{"formula": "InTl2K3I6", "sg": "C2/m", "xc": "r²SCAN+rVV10", "average K Bader charge [e]": 0.82, "average Tl Bader charge [e]": 0.60, "average In Bader charge [e]": 0.64, "average I Bader charge [e]": -0.72}